DFT results

## hexagonal Co6SiGe2 (space group P-62m, hexagonal), Ge-site Zn (Zn_Ge), 1 in 6
GGA-PBEsol results
ΔE_sub: 0.7 eV

## FrZnAs (space group P-6m2), Ga substituting for Zn, 1 in 12
PET-MAD-S 1.6 (machine-learned potential) results
ΔE_sub: 0.1 eV

## tetragonal ZrPt5Sb (zirconium platinum antimonide) (space group P4/mmm, tetragonal), Zr-site Hf (Hf_Zr), 1 in 4
HSE results
ΔE_sub: -0.1 eV

## orthorhombic OsCl4 (osmium chloride) (space group Cmmm, orthorhombic), Os-site vanadium, 1 in 6
MACE-MPA-0 (machine-learned potential) results
remark: doubtful: it includes the strain energy of another functional's geometry
ΔE_sub: -3.6 eV

## Hf6RuIn2 (space group P-62m), Ga substituting for In, 1 in 6
BEEF-vdW results
ΔE_sub: -0.7 eV

## hexagonal Nb-Cu-Al compound Nb2Cu3Al (space group P63/mmc, hexagonal), Nb-site Zr (Zr_Nb), 1 in 12
PET-OMat-S (machine-learned potential) results
ΔE_sub: -0.3 eV

## tetragonal Ba-In-Ga compound BaIn4Ga3 (space group P4/mmm, tetragonal), Ba-site Sr (Sr_Ba), 1 in 4
vdW-DF3-opt1 results
remark: doubtful: it includes the strain energy of another functional's geometry
ΔE_sub: 0.5 eV

## rock salt ZrN, Zr-site Ta (Ta_Zr), 1 in 27
DFT-LDA results
remark: doubtful: it includes the strain energy of another functional's geometry
ΔE_sub: 1.8 eV